{"formula": "diamond cubic Si", "sg": "Fd-3m, no. 227", "case": "tellurium–antimony complex (Te_Si–Sb_Si), most stable configuration of each charge state", "xc": "HSE06", "trace of the relaxation volume tensor for q = +1, EF at the VBM [Å3]": 23.5, "defect relaxation volume in charge state +1 at EF = E_CBM [Å3]": 20.6, "sensitivity of the defect formation energy to biaxial tensile strain in the (001) plane, charge state +1, electron chemical potential at the VBM [meV/%]": -181, "dE_f/dε for uniaxial stress ∥ [110] (ε > 0 in tension, q = +1, EF = E_VBM, min. over orientations) [meV/%]": -106, "formation energy change per unit tensile strain under [110] uniaxial stress, highest value over orientations, q = +1, EF at the valence band maximum [meV/%]": -63}
{"formula": "TiTaN2", "sg": "I41/amd, no. 141", "case": "interstitial hydrogen (H_i), favoured site, nearest neighbours of H being 2 Ta, 2 Ti and 4 N", "xc": "r2SCAN", "remark": "the real crystal is probably full of vacancies, unlike this ideal one; rough, from a coarse k-mesh", "relaxation volume ΔV_rel [Å3]": 4.5}
{"formula": "alpha-Al2O3", "sg": "R-3c", "case": "Cl on O's site next to Ge on Al's site, in its lowest form at each charge", "xc": "r2SCAN", "remark": "not checked against measurements", "trace of the relaxation volume tensor for q = -1, EF at the VBM [Å3]": 25.4, "defect relaxation volume in charge state -1 at EF = E_CBM [Å3]": 17.5}
{"formula": "HfZrO4", "sg": "Pc", "case": "La on Zr's site next to Ti on Hf's site, an ordered alloy, in its lowest form at each charge", "xc": "DD-r2SCAN", "remark": "the pair may not be bound; not checked against measurements", "trace of the relaxation volume tensor for q = -3, EF at the VBM [Å3]": 17.7, "defect relaxation volume in charge state -3 at EF = E_CBM [Å3]": 11.2}
{"formula": "B4 ZnO", "case": "interstitial palladium (Pd_i), ground-state configuration along the migration path", "xc": "r2SCAN", "remark": "a rival form or path lies close; not checked against measurements", "relaxation volume of the defect with charge 0 [Å3]": 18.5}
{"formula": "cubic GaP", "case": "silver-on-gallium substitution (Ag_Ga), most stable configuration of each charge state", "xc": "DD-r2SCAN", "remark": "not checked against measurements", "trace of the relaxation volume tensor for q = -1, EF at the VBM [Å3]": 4.4, "defect relaxation volume in charge state -1 at EF = E_CBM [Å3]": 7.2, "sensitivity of the defect formation energy to biaxial tensile strain in the (001) plane, charge state -1, electron chemical potential at the VBM [meV/%]": -28, "dE_f/dε for uniaxial stress ∥ [110] (ε > 0 in tension, q = -1, EF = E_VBM, min. over orientations) [meV/%]": -39, "formation energy change per unit tensile strain under [110] uniaxial stress, highest value over orientations, q = -1, EF at the valence band maximum [meV/%]": 11}
{"formula": "monoclinic HfO2", "sg": "P21/c", "case": "interstitial W, in its lowest form at each charge", "xc": "r2SCAN", "remark": "not checked against measurements", "trace of the relaxation volume tensor for q = +1, EF at the VBM [Å3]": 18.1, "defect relaxation volume in charge state +1 at EF = E_CBM [Å3]": 18.9}
{"formula": "zinc-blende InP", "sg": "F-43m", "case": "Be on In's site next to a vacancy of In, in the lowest form on its migration path", "xc": "HSE06", "remark": "the pair may not be bound; the same calculation in r2SCAN missed its lab check", "trace of the relaxation volume tensor for q = -4, EF at the VBM [Å3]": -38.5, "defect relaxation volume in charge state -4 at EF = E_CBM [Å3]": -95.3}
{"formula": "rutile SnO2", "sg": "P42/mnm, no. 136", "case": "gold-on-tin substitution (Au_Sn), most stable configuration of each charge state", "xc": "DD-r2SCAN", "remark": "not checked against measurements", "relaxation volume of the defect with charge 0 [Å3]": -0.4}
{"formula": "bixbyite In2O3", "sg": "Ia-3", "case": "Al on In's site next to Mo on In's site, in its lowest form at each charge", "xc": "HSE06", "remark": "not checked against measurements", "trace of the relaxation volume tensor for q = +2, EF at the VBM [Å3]": -12.0, "defect relaxation volume in charge state +2 at EF = E_CBM [Å3]": -0.2}
{"formula": "cuprite (Cu2O)", "case": "zinc–sodium complex (Zn_Cu–Na_Cu), most stable configuration of each charge state", "xc": "HSE06", "remark": "not checked against measurements", "trace of the relaxation volume tensor for q = -1, EF at the VBM [Å3]": 7.9, "defect relaxation volume in charge state -1 at EF = E_CBM [Å3]": 4.1, "(dE_f/dε_∥)_min over orientations, (001) biaxial strain, tension positive, q = -1, EF = E_VBM [meV/%]": -23, "upper bound over defect orientations of the formation energy change per unit tensile biaxial strain in the (001) plane, charge -1, Fermi level at VBM [meV/%]": -13, "dE_f/dε for uniaxial stress ∥ [110] (ε > 0 in tension, q = -1, EF = E_VBM, min. over orientations) [meV/%]": -19, "formation energy change per unit tensile strain under [110] uniaxial stress, highest value over orientations, q = -1, EF at the valence band maximum [meV/%]": 3}
{"formula": "wurtzite GaN", "sg": "P63mc, no. 186", "case": "vacancy–manganese complex (Vac_Ga–Mn_Ga), most stable configuration of each charge state", "xc": "HSE06", "remark": "the spin is unsure; not checked against measurements", "trace of the relaxation volume tensor for q = -1, EF at the VBM [Å3]": 2.5, "defect relaxation volume in charge state -1 at EF = E_CBM [Å3]": -3.6, "sensitivity of the defect formation energy to biaxial tensile strain in the (001) plane, charge state -1, electron chemical potential at the VBM [meV/%]": -109, "dE_f/dε for uniaxial stress ∥ [100] (ε > 0 in tension, q = -1, EF = E_VBM, min. over orientations) [meV/%]": -64, "formation energy change per unit tensile strain under [100] uniaxial stress, highest value over orientations, q = -1, EF at the valence band maximum [meV/%]": -24}
{"formula": "MoC", "sg": "P-6m2", "case": "interstitial F, most stable site, F next to 3 Mo and 6 C", "xc": "r2SCAN", "remark": "rough, from a coarse k-mesh", "relaxation volume ΔV_rel [Å3]": 10.0}
{"formula": "hexagonal La2O3", "sg": "P-3m1", "case": "Al on La's site next to Hf on La's site, in its lowest form at each charge", "xc": "DD-r2SCAN", "remark": "not checked against measurements", "trace of the relaxation volume tensor for q = +1, EF at the VBM [Å3]": -10.7, "defect relaxation volume in charge state +1 at EF = E_CBM [Å3]": -10.2, "sensitivity of the defect formation energy to biaxial tensile strain in the (001) plane, charge state +1, electron chemical potential at the VBM [meV/%]": 424, "dE_f/dε for uniaxial stress ∥ [100] (ε > 0 in tension, q = +1, EF = E_VBM, min. over orientations) [meV/%]": 70, "formation energy change per unit tensile strain under [100] uniaxial stress, highest value over orientations, q = +1, EF at the valence band maximum [meV/%]": 89}
{"formula": "alpha-quartz SiO2", "sg": "P3221", "case": "C on O's site next to C on O's site, in its lowest form at each charge", "xc": "r2SCAN", "remark": "depends on the cell's size; not checked against measurements", "trace of the relaxation volume tensor for q = -1, EF at the VBM [Å3]": -4.2, "defect relaxation volume in charge state -1 at EF = E_CBM [Å3]": -19.2}
{"formula": "beta-Ga2O3", "case": "zinc–chlorine complex (Zn_Ga–Cl_O), most stable configuration of each charge state", "xc": "HSEsol", "remark": "not checked against measurements", "trace of the relaxation volume tensor for q = +2, EF at the VBM [Å3]": 11.5, "defect relaxation volume in charge state +2 at EF = E_CBM [Å3]": 25.7, "sensitivity of the defect formation energy to biaxial tensile strain in the (001) plane, charge state +2, electron chemical potential at the VBM [meV/%]": -124, "rate of change of formation energy with axial tensile strain, stress applied along [100] only, charge +2, electron chemical potential at the valence band maximum [meV/%]": 32}
{"formula": "2H-AlN", "case": "yttrium–hafnium complex (Y_Al–Hf_Al), most stable configuration of each charge state", "xc": "HSE06", "remark": "not checked against measurements", "trace of the relaxation volume tensor for q = -1, EF at the VBM [Å3]": 22.7, "defect relaxation volume in charge state -1 at EF = E_CBM [Å3]": 15.7, "sensitivity of the defect formation energy to biaxial tensile strain in the (001) plane, charge state -1, electron chemical potential at the VBM [meV/%]": -683, "dE_f/dε for uniaxial stress ∥ [100] (ε > 0 in tension, q = -1, EF = E_VBM, min. over orientations) [meV/%]": -248, "formation energy change per unit tensile strain under [100] uniaxial stress, highest value over orientations, q = -1, EF at the valence band maximum [meV/%]": -240}
{"formula": "diamond-cubic Ge", "sg": "Fd-3m", "case": "Ga on Ge's site next to a vacancy of Ge, in its lowest form at each charge", "xc": "HSE06", "trace of the relaxation volume tensor for q = -2, EF at the VBM [Å3]": -12.7, "defect relaxation volume in charge state -2 at EF = E_CBM [Å3]": -28.9, "(dE_f/dε_∥)_min over orientations, (001) biaxial strain, tension positive, q = -2, EF = E_VBM [meV/%]": 51, "upper bound over defect orientations of the formation energy change per unit tensile biaxial strain in the (001) plane, charge -2, Fermi level at VBM [meV/%]": 123, "dE_f/dε for uniaxial stress ∥ [110] (ε > 0 in tension, q = -2, EF = E_VBM, min. over orientations) [meV/%]": -11, "formation energy change per unit tensile strain under [110] uniaxial stress, highest value over orientations, q = -2, EF at the valence band maximum [meV/%]": 62}
{"formula": "bixbyite Y2O3", "case": "interstitial nickel (Ni_i), ground-state configuration along the migration path", "xc": "PBEsol", "remark": "not checked against measurements", "relaxation volume of the defect with charge 0 [Å3]": 10.0}
{"formula": "4H-SiC", "case": "hydrogen–scandium complex (H_i–Sc_Si), most stable configuration of each charge state", "xc": "DD-r2SCAN", "remark": "not checked against measurements", "relaxation volume of the defect with charge 0 [Å3]": 11.0, "rate of change of formation energy with (001) in-plane biaxial tensile strain at charge 0 [meV/%]": -338, "rate of change of the formation energy with uniaxial-stress tensile strain along [100], q = 0, lowest value over orientations [meV/%]": -145, "strain derivative of the defect formation energy for uniaxial stress along [100] (tensile strain positive), charge state 0, maximum over defect orientations [meV/%]": -130}
{"formula": "OsAl", "sg": "Pm-3m, no. 221", "case": "aluminum vacancy (Vac_Al) diffusion, matrix self-diffusion", "xc": "r2SCAN", "ΔV_rel (ground state) [Å3]": -0.8, "saddle-point relaxation volume [Å3]": 1.1}
{"formula": "Ta", "sg": "Im-3m, no. 229", "case": "vacancy–palladium complex (Vac_Ta–Pd_Ta), ground-state configuration along the migration path", "xc": "r2SCAN", "remark": "the same calculation in PBEsol missed its lab check", "relaxation volume ΔV_rel [Å3]": -12.1}
{"formula": "BN", "sg": "F-43m", "case": "Zn on B's site next to a vacancy of B, in the lowest form on its migration path", "xc": "HSE06", "remark": "the pair may not be bound; not checked against measurements", "trace of the relaxation volume tensor for q = -4, EF at the VBM [Å3]": 14.5, "defect relaxation volume in charge state -4 at EF = E_CBM [Å3]": 12.4}
{"formula": "cubic GaAs", "case": "rhodium-on-gallium substitution (Rh_Ga), most stable configuration of each charge state", "xc": "r2SCAN", "trace of the relaxation volume tensor for q = +1, EF at the VBM [Å3]": -2.1, "defect relaxation volume in charge state +1 at EF = E_CBM [Å3]": 15.6, "(dE_f/dε_∥)_min over orientations, (001) biaxial strain, tension positive, q = +1, EF = E_VBM [meV/%]": -22, "upper bound over defect orientations of the formation energy change per unit tensile biaxial strain in the (001) plane, charge +1, Fermi level at VBM [meV/%]": 28, "dE_f/dε for uniaxial stress ∥ [110] (ε > 0 in tension, q = +1, EF = E_VBM, min. over orientations) [meV/%]": -45, "formation energy change per unit tensile strain under [110] uniaxial stress, highest value over orientations, q = +1, EF at the valence band maximum [meV/%]": 24}
{"formula": "NiSi", "sg": "Pnma, no. 62", "case": "oxygen interstitial migration, at the highest-energy saddle point for 3D diffusion, O coordinated by 1 Si and 2 Ni", "xc": "r2SCAN", "remark": "rough, from a coarse k-mesh", "relaxation volume ΔV_rel [Å3]": 11.0}
{"formula": "ZrSiO4", "sg": "I41/amd, no. 141", "case": "yttrium–phosphorus complex (Y_Zr–P_Si), most stable configuration of each charge state", "xc": "r2SCAN", "remark": "the pair may not be bound; not checked against measurements", "trace of the relaxation volume tensor for q = -2, EF at the VBM [Å3]": 13.8, "defect relaxation volume in charge state -2 at EF = E_CBM [Å3]": 5.0, "sensitivity of the defect formation energy to biaxial tensile strain in the (001) plane, charge state -2, electron chemical potential at the VBM [meV/%]": -165, "dE_f/dε for uniaxial stress ∥ [100] (ε > 0 in tension, q = -2, EF = E_VBM, min. over orientations) [meV/%]": -81, "formation energy change per unit tensile strain under [100] uniaxial stress, highest value over orientations, q = -2, EF at the valence band maximum [meV/%]": -77}
{"formula": "TiAlN2", "sg": "I41/amd, no. 141", "case": "boron interstitial migration, B replacing N by kick-out, maximum-energy transition state for long-range migration in all three dimensions, coordination of B: 2 N + 1 Al", "xc": "r2SCAN", "remark": "rough, from a coarse k-mesh", "relaxation volume ΔV_rel [Å3]": 12.1}
{"formula": "CaF2", "sg": "Fm-3m", "case": "interstitial Co, in the lowest form on its migration path", "xc": "HSE06", "remark": "not checked against measurements", "trace of the relaxation volume tensor for q = +1, EF at the VBM [Å3]": 10.2, "defect relaxation volume in charge state +1 at EF = E_CBM [Å3]": 22.3}
{"formula": "IrSi", "sg": "Pnma", "case": "F migration by the interstitial mechanism, at rest F takes a site of Si and pushes that atom out, at the highest saddle for diffusion in three dimensions, F next to 2 Si and 3 Ir", "xc": "r2SCAN", "remark": "rough, from a coarse k-mesh", "relaxation volume ΔV_rel [Å3]": 12.4}
{"formula": "C", "sg": "Fd-3m, no. 227", "case": "carbon–aluminum complex (C_i–Al_C), most stable configuration of each charge state", "xc": "HSE06", "relaxation volume of the defect with charge 0 [Å3]": 18.8, "lower bound over defect orientations of the formation energy change per unit tensile biaxial strain in the (001) plane, defect charge 0 [meV/%]": -1259, "(dE_f/dε_∥)_max over orientations, (001) biaxial strain, tension positive, q = 0 [meV/%]": -701, "rate of change of the formation energy with uniaxial-stress tensile strain along [110], q = 0, lowest value over orientations [meV/%]": -663, "strain derivative of the defect formation energy for uniaxial stress along [110] (tensile strain positive), charge state 0, maximum over defect orientations [meV/%]": -294}
{"formula": "zincblende AlAs", "sg": "F-43m, no. 216", "case": "manganese-on-aluminum substitution (Mn_Al), most stable configuration of each charge state", "xc": "HSE06", "remark": "not checked against measurements", "trace of the relaxation volume tensor for q = +1, EF at the VBM [Å3]": 3.8, "defect relaxation volume in charge state +1 at EF = E_CBM [Å3]": 0.3, "sensitivity of the defect formation energy to biaxial tensile strain in the (001) plane, charge state +1, electron chemical potential at the VBM [meV/%]": -19, "dE_f/dε for uniaxial stress ∥ [110] (ε > 0 in tension, q = +1, EF = E_VBM, min. over orientations) [meV/%]": -32, "formation energy change per unit tensile strain under [110] uniaxial stress, highest value over orientations, q = +1, EF at the valence band maximum [meV/%]": 14}
{"formula": "Ta4N5", "sg": "I4/m", "case": "H migration by the interstitial mechanism, at the highest saddle for diffusion along [001], H next to 1 N", "xc": "r2SCAN", "remark": "rough, from a coarse k-mesh", "relaxation volume ΔV_rel [Å3]": 5.2}